Simulation summary

| Formula | System | Theory | Remark | lg(k/s⁻¹) for the reaction starting from the adsorbed state, 250 °C |
|---|---|---|---|---|
| methylated a-SiO2 representing SiOCH, with surface densities of 2.8 nm⁻² for Si-CH3 and 1.4 nm⁻² for OH | reaction O-H* + Ru(dmbd)(CO)3 → O-Ru(CO)3(dmbd·H)* (Ru(dmbd)(CO)3 = tricarbonyl(2,3-dimethylbutadiene)ruthenium) at a full inhibitor layer of (dimethylamino)trimethylsilane (bound by SiMe3(NMe2) + H* → SiC3H9* + C2H7N; 0.7 per nm²), surface cell area 1.45 nm², p = 10 Pa | transition-state theory on rev-vdW-DF2//r2SCAN+rVV10 | not checked against measurements; an unconfirmed saddle; one patch of a glass that a learned potential made; the slab may have a lower form; with estimated vibrations | -4.5 |